First-principles data

Calculations on Cd₄TeSe₂S (I4̄2m, No. 121) with r2SCAN+rVV10 yield a magnetic moment per atom of 0.00 μB/atom.
Calculations on BiAsTeSe2 (R3m) with vdW-DF3-opt2 yield a magnetic moment per atom of 0.00 μB/atom.
With HSE06 hybrid DFT, we obtain for Rb₂KYF₆ (P2₁/c, No. 14) a magnetic moment per atom of 0.00 μB/atom.
With r2SCAN meta-GGA, we obtain for Re₂FeGe₅ (P4̄n2, No. 118) a magnetic moment per atom of 0.00 μB/atom.
With r2SCAN-L, we obtain for OsAl2 (I4/mmm) a magnetic moment per atom of 0.00 μB/atom.
With HSE06 hybrid DFT, we obtain for CaLa₂HfO₆ (R3̄, No. 148) a magnetic moment per atom of 0.00 μB/atom.
With r2SCAN meta-GGA, we obtain for CdGaSbTe (Pmn2₁, No. 31) a magnetic moment per atom of 0.00 μB/atom.
Calculations on CaAgIn₄ (Cmcm, No. 63) with revTPSS yield a magnetic moment per atom of 0.00 μB/atom.
With r2SCAN+rVV10, we obtain for AgHg2GaTe4 (I-42m) a magnetic moment per atom of 0.00 μB/atom.
Calculations on ZrCrSi (Pnma) with r2SCAN meta-GGA yield a magnetic moment per atom of 0.00 μB/atom.
Calculations on BeCN2 (I-4m2) with r2SCAN meta-GGA yield a magnetic moment per atom of 0.00 μB/atom.
Calculations on Sm₂RuOs₃ (P6₃/mmc, No. 194) with r2SCAN meta-GGA (remark: 4f moments left out) yield a magnetic moment per atom of 0.00 μB/atom.
With DFT (PBEsol), we obtain for La4Ru (I41/amd) a magnetic moment per atom of 0.00 μB/atom.
With r2SCAN meta-GGA, we obtain for Lu₂PtSi₂ (C2/m, No. 12) a magnetic moment per atom of 0.09 μB/atom.
Calculations on Ag₃SbTe₄ (I4̄2m, No. 121) with r2SCAN+rVV10 yield a magnetic moment per atom of 0.00 μB/atom.
Calculations on Nb₄₈NiSi₁₅ (P1, No. 1) with r2SCAN meta-GGA yield a magnetic moment per atom of 0.00 μB/atom.
With r2SCAN+rVV10, we obtain for NiTe (R3̄m, No. 166) a magnetic moment per atom of 0.00 μB/atom.
Calculations on Ge₂MoO₆ (C2/c, No. 15) with r2SCAN+U yield a magnetic moment per atom of 0.22 μB/atom.
Calculations on Zn₂FeCr₃O₈ (R3̄m, No. 166) with r2SCAN meta-GGA yield a magnetic moment per atom of 0.00 μB/atom.
Calculations on Rb₂Cd₃SnP₄ (Cm, No. 8) with HSE06+D3 yield a magnetic moment per atom of 0.00 μB/atom.
Calculations on Cu₈CrSn₃Se₄S₈ (Cm, No. 8) with r2SCAN meta-GGA yield a magnetic moment per atom of 0.00 μB/atom.
With r2SCAN+rVV10, we obtain for Bi₃Te₄ (R3̄m, No. 166) a magnetic moment per atom of 0.00 μB/atom.
Calculations on WAlGe (P3₂12, No. 153) with r2SCAN+rVV10 yield a magnetic moment per atom of 0.00 μB/atom.
Calculations on NdCu₉Sn₄ (I4/mcm, No. 140) with r2SCAN meta-GGA (remark: 4f moments left out) yield a magnetic moment per atom of 0.00 μB/atom.
With HSE06 hybrid DFT, we obtain for CaIn₂O₄ (Fd3̄m, No. 227) a magnetic moment per atom of 0.00 μB/atom.
With r2SCAN meta-GGA, we obtain for Ho₂FeAl₈ (P4/mmm, No. 123) (remark: 4f moments left out) a magnetic moment per atom of 0.00 μB/atom.
With r2SCAN meta-GGA, we obtain for anti-Ruddlesden-Popper Sr₄Sb₂O (I4/mmm, No. 139) a magnetic moment per atom of 0.00 μB/atom.
With r2SCAN meta-GGA, we obtain for Tl6Te3S (P21/c) a magnetic moment per atom of 0.00 μB/atom.
With r2SCAN meta-GGA, we obtain for Lu2Fe3Al (R-3m) a magnetic moment per atom of 0.00 μB/atom.
With r2SCAN meta-GGA, we obtain for Sr₇MnRh₈Te₈O₄₈ (C2, No. 5) (remark: the magnetic order is undecided) a magnetic moment per atom of 0.04 μB/atom.
Calculations on Ag2ZnSiSe4 (Pc) with r2SCAN+rVV10 yield a magnetic moment per atom of 0.00 μB/atom.
Calculations on Al₂SiS (I4̄2d, No. 122) with r2SCAN meta-GGA yield a magnetic moment per atom of 0.00 μB/atom.